Simulation summary

Calculations on Y3Mg2VS8 (R-3m) (at 600 K) with r2SCAN meta-GGA yield a frequency below which heat is carried (50%) of 44 cm-1 and a frequency below which heat is carried (90%) of 105 cm-1.

Calculations on Cr3WP6O24 (P1, No. 1) with r2SCAN+U and HSE06 yield a highest polar longitudinal frequency of 1251 cm-1.